Simulation summary

amorphous Al₂O₃ with a surface OH density of 7.2 nm⁻², surface O atom (bonded to 3 Al; accepting an H bond from O; 2.9 Å below the adsorbate-free surface's top heavy atom) beside intact adsorbed SiH3Cl, coverage 0.90 × 10¹⁴ cm⁻² by HSE06 ΔSCF on r2SCAN+rVV10 geometries (remark: its lab check passed, but had no case like this; one small patch, and a learned potential made the glass; the surface is metastable, as it has a lower form; a bond of the surface opens) => EB(O 1s) (adsorbate-free surface E_vac = 0, calibrated to one experimental line) 535.99 eV, ΔEB(O 1s) relative to the substrate line 0.00 eV
amorphous InGaZnO₄ with a low mass density of 5.53 g cm⁻³, O atom (bonded to 2 In, 1 Ga and 1 Zn; 3.00 Å from the defect) at interstitial H (charge +1; as a hydroxyl; nearest metals Ga at 2.4 Å, Ga at 2.6 Å, Zn at 2.6 Å, Zn at 2.9 Å and Ga at 3.0 Å) by LAK on r2SCAN geometries (remark: such values missed their lab check; a learned potential made the glass) => nuclear quadrupole coupling constant C_Q of ¹⁷O -1.04 MHz
β-Si3N4 [P63/m], Al on Si's site next to C on N's site, charge +1, spin 1/2, on the N site with 3 Si at a mean 1.73 Å, about C1 symmetry, nucleus: N with 3 Si at 1.73 to 1.74 Å, 2.79 Å from the atom with the most spin by DD-PBE0 on HSE06 geometries => isotropic hyperfine parameter A_iso of ¹⁴N 9.49 MHz, nitrogen-14 anisotropic hyperfine parameter (A∥ − a)/2 3.50 MHz, ¹⁴N nuclear quadrupole coupling constant -2.07 MHz, Voronoi spin population of the atom 0.063 electrons
the gas-phase dissociation SnF4(CO)⁻ (in loosely held pieces) → SnF4⁻ + CO by ωB97M-V//ωB97X-D3(BJ) (remark: not checked against measurements) => E_diss at 0 K 0.12 eV
aqueous [Cr(NH3)(OH)(H2O)4]²⁺, octahedral, quartet by ωB97M-V/SMD//B3LYP-D4 with 12 explicit outer waters => summed IAO partial charge of the outer waters 0.51 e
Co single atom on pristine 2D hexagonal bilayer SiO₂, free-standing by rev-vdW-DF2 on r2SCAN+rVV10 geometries (remark: not checked against measurements) => activation energy for penetration of the sheet from the site where it lands 0.01 eV, penetration barrier through the sheet from the most stable site 0.03 eV
OH-terminated amorphous SiO₂ (4.1 OH nm⁻²), reaction O-[C3H9Si]* + Si2Cl6 → O-Si(SiCl3)Cl2* + [C3H9Si]Cl at a full inhibitor layer of (dimethylamino)trimethylsilane (bound by SiMe3(NMe2) + H* → SiC3H9* + C2H7N; 2.8 per nm²), less one molecule per cell,, surface cell area 1.45 nm², p = 10 Pa by transition-state theory on HSE06-D3(BJ)//r2SCAN+rVV10 (remark: not checked against measurements; a higher saddle may lie on the way; one patch of a glass that a learned potential made; the slab has a lower form; with estimated vibrations) => log10(k/s⁻¹) from the adsorbed state at 400 °C -7.3
gaseous RhH(CO)3, name: tricarbonylhydridorhodium by ωB97X-D3(BJ) => net atomic charge of rhodium in the Hirshfeld scheme 0.11 e, net atomic charge of hydrogen in the Hirshfeld scheme -0.10 e, lowest net charge of one carbonyl ligand from Hirshfeld population analysis -0.02 e, most positive Hirshfeld charge on a single CO ligand 0.01 e